crystal & symmetry & case & method & remark & result \\
\hline
hexagonal Ti$_6$NiAl$_2$ & P-62m, hexagonal & neutral Ti vacancy defect (14-fold site), 27-atom host supercell & r2SCAN & doubtful: the result may have an error that comes from the set-up or the analysis & mean radial shift ⟨Δr⟩ of the defect's first neighbours (negative if inward) -0.122 Å \\
rhombohedral Nb$_2$Cr$_3$Al & R-3m, rhombohedral & neutral Nb-on-Cr antisite, 24-atom host supercell & r2SCAN & - & mean radial shift ⟨Δr⟩ of the defect's first neighbours (negative if inward) 0.073 Å; maximum displacement of a host atom from its unrelaxed position 0.083 Å \\